CSi2O6 in C2; GGA-PBEsol; length of lattice vector a 7.565 Å; b-axis lattice constant 4.836 Å; unit-cell parameter c 5.086 Å